DFT results

Q: What does sX-LDA give for dicalcium stannate in Pnma?
A: The calculated smallest valence-to-conduction band gap at the same k-point is 3.816 eV.
As measured, Ca2SnO4 (Pbam) has a band gap of 5.05 eV.

Q: What does PBEsol give for Sr6N2BiAs in Fm-3m (with the lattice vectors of Sr6N2BiSb)?
A: The calculated smallest valence-to-conduction band gap at the same k-point is 0.316 eV.